Li2Sc2TiRu3O12 (#1) by r2SCAN → volume 10.2 Å³ per atom
CaWO4 (#15), rhenium-on-tungsten substitution, 1 out of 4 by r2SCAN+rVV10 (remark: doubtful: the result may have an error that comes from the set-up or the analysis) → largest spin moment on one atom 0.419 μB
VMn2Ga(110) surface (#225), 6.1 Å thick by PBEsol (remark: doubtful) → surface energy 2.52 J/m²
BaIn2Ga (Amm2), (010) surface, 12.6 Å film by r2SCAN → density of states within about 0.2 eV of the Fermi level 0.419 states/eV per atom
Pt3TeS2Se3 (#8) by BEEF-vdW (remark: doubtful: it includes the strain energy of another functional's geometry) → formation energy -0.31 eV per atom
inverse perovskite La3InO, neutral lanthanum-site vacancy, 40-atom supercell by vdW-DF2 → density of states within about 0.4 eV of the Fermi level 0.752 states/eV per atom
Pd4Cu5(010) surface (#71), 8.0 Å thick by MEAM (force field) → surface energy 1.76 J/m²
Bi3GaS3Te2Se (#6) by LDA (remark: doubtful: it includes the strain energy of another functional's geometry) → formation energy -0.34 eV per atom
TaPd2 (#71), antimony-on-palladium substitution, 1 out of 18 by r2SCAN+rVV10 (remark: doubtful: it includes the strain energy of another functional's geometry) → substitution energy 0.74 eV
SrBe2P2 (I4/mmm) by PBEsol → elastic constant C33 129.2 GPa, elastic constant C44 29.55 GPa, Poisson's ratio (Hill average) 0.263, longitudinal speed of sound in a polycrystal 6.208 km/s, transverse speed of sound in a polycrystal 3.523 km/s, elastic Debye temperature 459.7 K
RbK2PtO4 (#119) by MACE-MPA-0 (machine-learned potential) → lowest optical phonon at the zone centre (negative if imaginary) 62.67 cm⁻¹
ordered InAs0.4Sb0.6(010) surface (#8), 4.5 Å thick by HSE12 (remark: doubtful: it includes the strain energy of another functional's geometry) → surface energy 0.38 J/m²
face-centered cubic Zr, substitutional titanium, 1 out of 27 by r2SCAN → lattice constant a 4.515 Å, mean distance from the doped site to its 12 nearest neighbours 3.156 Å, change in volume per atom -0.879 %
Sr2Au3CuGa4 (#21), tin-on-gallium substitution (site 1 of 3), 1 out of 12 by N12 → density of states within about 0.4 eV of the Fermi level 0.438 states/eV per atom
ZnB2CrO6 (#148), neutral boron-site vacancy, 40-atom supercell by HSE06 → density of states within about 0.4 eV of the Fermi level 0.000 states/eV per atom, net spin moment of the cell 5 μB, largest spin moment on one atom 1.858 μB
alpha-Sn(311) surface, slab thickness 9.9 Å, H-passivated by r2SCAN → distance between the film's outermost nuclei other than H 9.461 Å, shortest distance between two atoms other than H 2.815 Å